{"formula": "thermal ALD of Mo on Mo(110) from MoH2(EtCp)2, then H2", "case": "doses: 10 Pa for 2 s then 100 Pa for 10 s, with 5 s purges", "xc": "a mean-field microkinetic model on rev-vdW-DF2 (worse than guessing on published processes)", "remark": "this model missed its lab check; the precursor already loosens a ligand as it lands; the model has no sink for the precursor's carbon, so any that stays limits growth; no growth of Mo, with solid MoC favoured; that may be false, as this functional puts deposition too far uphill", "net growth per cycle (GPC) of Mo at 100 °C [atoms/nm²]": 0.00, "net growth per cycle (GPC) of Mo at 200 °C [atoms/nm²]": 0.00, "net growth per cycle (GPC) of Mo at 400 °C [atoms/nm²]": 0.00}